Calculated properties

At the HISS level, a sheet of Nb3TeCl7 (P-3m1) (1 layer) (remark: doubtful) shows a CBM depth below vacuum of 4.28 eV.